Calculated properties

With r2SCAN on HSE06 geometries, we obtain for the Sb$_\text{Si}$ defect in β-silicon nitride (charge 0, spin 1/2, about Cs symmetry, nucleus: N with 2 Si at 1.67 to 1.70 Å and 1 Sb at 2.03 Å, 2.03 Å from the atom with the most spin, mean of 2 alike) (remark: this charge is never the stable one) a ¹⁴N NQCC of -1.98 MHz and a net spin within the atom's Voronoi cell of 0.214 electrons.